{"formula": "antiperovskite Sr3SbN", "xc": "r2SCAN+rVV10", "5s-projected electron count per Sb site in the occupied bands": 1.8, "centroid of the occupied Sb 5s PDOS (E_VBM = 0) [eV]": -8.69, "5p-projected electron count per Sb site in the occupied bands": 4.9, "centroid of the occupied Sb 5p PDOS (E_VBM = 0) [eV]": -1.86, "2p-projected electron count per N site in the occupied bands": 4.9, "centroid of the occupied N 2p PDOS (E_VBM = 0) [eV]": -1.21}
{"formula": "CsAgF2", "sg": "Cmcm, no. 63", "xc": "r²SCAN", "5p-projected electron count per Cs site in the occupied bands": 5.9, "centroid of the occupied Cs 5p PDOS (E_VBM = 0) [eV]": -7.21, "4d-projected electron count per Ag site in the occupied bands": 9.9, "centroid of the occupied Ag 4d PDOS (E_VBM = 0) [eV]": -1.41, "2p-projected electron count per F site in the occupied bands": 5.8, "centroid of the occupied F 2p PDOS (E_VBM = 0) [eV]": -3.17}